Calculated properties

According to RPBE, ZrSi2N4 (I-42d) has a calculated smallest direct gap of 3.076 eV.